As measured, ZnTe (F-43m) has a formation enthalpy of -28.1 kcal/mol (298 K). zinc telluride (ZnTe) (P6422) was studied in AM05, where its formation energy equals -0.27 eV/atom.
GeSb2S4 (I-4m2) was studied in RPBE, where its formation energy equals -0.10 eV/atom.
Within DFT (LDA), hafnium zirconium titanium nitride (HfZr2TiN4) (Pmm2) (remark: doubtful: it includes the strain energy of another functional's geometry) is found to have a formation energy of -2.40 eV/atom.
Within DFT-r2SCAN, LaLuAl2O6 (P-3m1) is found to have a formation energy of -3.45 eV/atom.
Hg2AsCl (R3m) was studied in PET-MAD-S 1.6 (machine-learned potential), where its formation energy equals -0.23 eV/atom.
In4Se3 (R-3m) was studied in PET-OMat-S (machine-learned potential) (remark: doubtful: it includes the strain energy of another functional's geometry), where its formation energy equals -0.39 eV/atom.
Within DFT-PBEsol, yttrium scandium indium nitride (YScInN3) (C2/m) (C2/m ordering, 57% unlike pairs) is found to have a formation energy of -1.23 eV/atom.
TaWMo (P3m1) was studied in DFT-PBE, where its formation energy equals 0.29 eV/atom.
Within DFT-r2SCAN, lanthanum iron oxide (La2FeO4) (I4/mmm) (remark: doubtful: it includes the strain energy of another functional's geometry) is found to have a formation energy of -3.00 eV/atom.
Within DFT-r2SCAN, gallium indium yttrium arsenide (GaInY2As4) (P4/mmm) is found to have a formation energy of -0.83 eV/atom.
Within DFT-PBEsol, Zn2Cd2SSeTe2 (Pmm2) (remark: doubtful: it includes the strain energy of another functional's geometry) is found to have a formation energy of -0.48 eV/atom.
Within DFT-PBE, intermetallic NiV2 (Fm-3m) is found to have a formation energy of 0.45 eV/atom.